Computed values

We ran r²SCAN+rVV10 on a gain peak (mostly the symmetric Si-H stretch of SiH3 bonded to Si) in the infrared difference spectrum (after less before, reacting groups only, field normal to the surface, 20 cm-1 line width) of the step Si2H6(g) → SiH3* + SiH3* (at the two atoms of one dimer (bare Si and bare Si)) on Si(001)-(2×1) surface terminated with hydrogen except at the reaction site (2.4 nm² per periodic cell) (remark: not checked against measurements; this method's intensities are noisy on Si and Ge, and weak ones by twofold or more; the product may have lower forms) and found that its infrared intensity per cell of a single line as high as the gain peak is 42 km/mol.
When a gain peak (mostly the antisymmetric N-C stretch of CH3 bonded to N) in the infrared difference spectrum (after less before, reacting groups only, field normal to the surface, 20 cm-1 line width) of the step O-H* + SiMe2(NMe2)2 → O-SiMe(NMe2)2* + CH4 on amorphous SiO2 with 4.1 OH per nm² (1.5 nm² cell) is calculated with r²SCAN+rVV10 (remark: not checked against measurements; one small patch, and a learned potential made the glass; the product may have lower forms), the infrared intensity per cell of a single line as high as the gain peak is 54 km/mol.